Computed values

| compound | case | functional | remark | Fermi level minus the valence band maximum with 3×10¹³ holes per cm² [meV] | Fermi level minus the valence band maximum with 1×10¹³ holes per cm² [meV] | Fermi level minus the valence band maximum with 0.3×10¹³ holes per cm² [meV] | Fermi level minus the conduction band minimum with 0.3×10¹³ electrons per cm² [meV] | Fermi level minus the conduction band minimum with 1×10¹³ electrons per cm² [meV] | Fermi level minus the conduction band minimum with 3×10¹³ electrons per cm² [meV] |
|---|---|---|---|---|---|---|---|---|---|
| 3L-MoS2 in the AbA/BcB/CaC configuration | site letters run upward, cations lowercase and anions uppercase, doped between two symmetric gate electrodes, Fermi statistics at 300 K, nuclei fixed | rev-vdW-DF2 | not checked against measurements; rough if the carriers fill a light pocket | -82 | -16 | 26 | -77 | -44 | -11 |
| a bilayer of α-In2Se3 (fourfold side down) on α-In2Se3 (fourfold side up) in AcBbA BcCaB stacking | sites lettered from the bottom, anions in capitals, doped by two symmetric gates, carriers at 300 K, atoms held fixed | rev-vdW-DF2 with spin-orbit coupling | not checked against measurements; rough if the carriers fill a light pocket | 1 | 34 | 65 | 56 | 132 | 373 |